Simulation summary

B3LYP gives rock-salt BaSe a length of lattice vector a of 6.734 Å. As measured, it has a = 6.62 Å (rock-salt).